ruthenium thermal ALD on the Ru(0001) surface by alternating Ru(CHD)(CO)3 and CH3CH2OH pulses, doses: 10 Pa for 2 s then 100 Pa for 10 s, with 5 s purges, chd: 1,3-cyclohexadiene; a mean-field microkinetic model on optB88-vdW//rev-vdW-DF2 (worse than guessing on published processes) (remark: this model missed its lab check; the model has no sink for the precursor's carbon, so any that stays limits growth; unlimited, CVD-like growth from an endless supply of gas, with solid C favoured); net Ru growth per cycle at 100 °C: 2.5 atoms/nm²; net Ru growth per cycle at 200 °C: 15 atoms/nm²; net Ru growth per cycle at 300 °C: 490 atoms/nm²; net Ru growth per cycle at 400 °C: 22000 atoms/nm²